Computed values

[DFT-HSE06] LiN2P (Pna2_1), temperature: 300: lattice thermal cond. κ_latt ∥ c (T = 300 K, HSE06, Boltzmann eq.) = 49.58 W/(m K)